DFT results

shorted FeCAP made of (001)-oriented Pca21 Hf₀.₅Zr₀.₅O₂ and W(110) electrodes, 8 cation planes thick, ordered alloy, bcc W strained to fit the film, abrupt single-domain model, polarization counted from cubic fluorite, with Mo in place of the metal of the electrode's first plane at its top interface, polarized toward the top interface; r²SCAN+rVV10 (remark: not checked against measurements); shift of the top interface's electron barrier from the unmodified interface's: -0.43 eV
shorted FeCAP made of (111)-oriented Pca21 Hf₀.₅Zr₀.₅O₂ and Ru(0001) electrodes, 6 cation planes thick, ordered alloy, hcp Ru strained to fit the film, abrupt single-domain model, polarization counted from cubic fluorite, with Nb in place of the metal of the electrode's first plane at its top interface, polarized away from the top interface; TASK on r²SCAN+rVV10 geometries (remark: not checked against measurements); shift of the top interface's electron barrier from the unmodified interface's: -0.96 eV
shorted FeCAP made of (001)-oriented Pca21 Hf₀.₅Zr₀.₅O₂ and Mo(110) electrodes, 8 cation planes thick, ordered alloy, bcc Mo strained to fit the film, abrupt single-domain model, polarization counted from cubic fluorite, with Ti in place of the metal of the electrode's first plane at its top interface, polarized away from the top interface; PBEsol on r²SCAN+rVV10 geometries (remark: not checked against measurements); shift of the top interface's electron barrier from the unmodified interface's: -0.44 eV